First-principles data

Crystal, Space group, Case, Method, Result
AlScGa₂P₄, "I2₁2₁2₁, no. 24", -, DFT-PBEsol, mean distance from Sc to its 4 nearest neighbours 2.521 Å
PdPtSi, "F4̄3m, no. 216", "Au on the Pd site, 1 of 8 replaced", DFT-r2SCAN, density of states within about 0.4 eV of the Fermi level 0.397 states/eV per atom
wurtz-stannite CdLi₂GeO₄, -, -, MACE-MPA-0 (machine-learned potential), shear modulus (Hill average) 36.82 GPa; Young's modulus (Hill average) 95.68 GPa
MoW₂SiGe₅, "C2, no. 5", "(001) slab, 20.2 Å slab", DFT-PBEsol, mean distance to the nearest neighbour 2.551 Å; distance between the film's outermost nuclei 18.28 Å; shortest distance between two atoms 2.415 Å